We ran AM05 on As substituting for Ge (site 4 of 9) in SnGe9Si2 (space group Cm) (1 in 27) (remark: doubtful: it includes the strain energy of another functional's geometry) and found that its ΔE_sub is 0.47 eV. When Cu2ZnSnSe2Te2 (space group Fmm2) is calculated with DFT (r2SCAN) (remark: doubtful: the average over energy may be far from the value at the Fermi level itself, and can even change the other way), the mean density of states in a window of roughly ±0.4 eV centred on E_F is 0.144 states/eV per atom. We ran DFT-PBEsol on PdPt2Sb2 (space group R-3m) and found that its E_f is -0.39 eV/atom. When the HgGa4Sb4Te(11-20) surface (space group No. 160) (8.7 Å thick film) is calculated with SevenNet-l3i5 (machine-learned potential), the specific surface energy is 0.28 J/m^2.